Calculated properties

Q: What does hybrid DFT (HSE06) give for Sc₂PO (R3̄m)?
A: The elastic constant C13 is 82.72 GPa, the elastic constant C33 is 236.4 GPa, the elastic constant C44 is 99.86 GPa, the Poisson's ratio (Hill average) is 0.254, the longitudinal speed of sound in a polycrystal is 7.749 km/s and the transverse speed of sound in a polycrystal is 4.451 km/s.

Task: estimate the DFT-PBEsol result for Zr₂CO (R3̄m).
Answer: resistivity at 300 K 14.9 μΩ cm

Q: What does DFT-PBEsol give for Si₅C (P3m1) (+0.8% biaxial strain in the (0001) plane)?
A: The lowest optical phonon at the zone centre (negative if imaginary) is 95.81 cm⁻¹.

Task: estimate the DFT-PBEsol result for Ru₂VMg (P4/mmm).
Answer: resistivity at 300 K 18.7 μΩ cm

Q: What does DFT-PBEsol give for CdK₂SiS₄ (C2) (remark: doubtful: it relaxed to a cell whose proportions differ from the given one's by over 8%; without LO-TO splitting)?
A: The highest zone-center phonon frequency is 503 cm⁻¹.

Task: estimate the hybrid DFT (HSE06) result for CuIrZr (Cmcm) (at 15 GPa).
Answer: lowest optical phonon at the zone centre (negative if imaginary) 92.56 cm⁻¹

Task: estimate the PET-MAD-S 1.6 (machine-learned potential) result for MgCaK₂F₆ (Fm3̄m) (remark: without LO-TO splitting).
Answer: highest zone-center phonon frequency 511 cm⁻¹

Q: What does DFT (r2SCAN) give for TiBaN₂ (P4/nmm)?
A: The lowest optical phonon at the zone centre (negative if imaginary) is 80.84 cm⁻¹, the mean lattice thermal conductivity at 300 K is 9.521 W/(m K), the lattice thermal conductivity across the c axis at 300 K is 10.83 W/(m K), the lattice thermal conductivity along the c axis at 300 K is 6.901 W/(m K) and the mean lattice thermal conductivity at 300 K with a single isotope of each element is 9.591 W/(m K).